DFT results

CaNi2Cd3 (Cmcm) was studied in PBE, where its net magnetic moment equals 0.00 μB/atom.

Within PBE, HfTaFe4 (P63mc) ((0001) biaxial strain, ε = +1.5%) is found to have a net magnetic moment of 0.99 μB/atom.

Within PBEsol, GaCrP (P-62m) ([1-100] axis strained uniaxially by +0.8%) is found to have a net magnetic moment of 0.13 μB/atom.

Lu3Sb3V2O14 (C2) was studied in PBE+U, where its net magnetic moment equals 0.00 μB/atom.

Within r2SCAN+rVV10, Co2ZnAs (Fm-3m) is found to have a net magnetic moment of 0.41 μB/atom.

FeNi3B3 (Cc) was studied in PBE, where its net magnetic moment equals 0.18 μB/atom.

Within r²SCAN, ScNi5 (P6/mmm) ([0001] axis strained uniaxially by -2.4%) is found to have a net magnetic moment of 0.31 μB/atom.

Within r²SCAN, Ti4CrAlN2 (P-6m2) ([0001] axis strained uniaxially by +1%) is found to have a net magnetic moment of 0.36 μB/atom.

Within PBEsol, Fe3Co2Ni (P4/mmm) ((001) biaxial strain, ε = -1.2%) is found to have a net magnetic moment of 2.05 μB/atom.

Within PBEsol, Ir2Co5Ni (C2/m) is found to have a net magnetic moment of 1.10 μB/atom.

PdNi (Fd-3m) was studied in PBEsol, where its net magnetic moment equals 0.53 μB/atom.

Within PBE, MnFe4Pd5 (P2/m) (constrained to the MnFe4Ni5 lattice) is found to have a net magnetic moment of 1.41 μB/atom.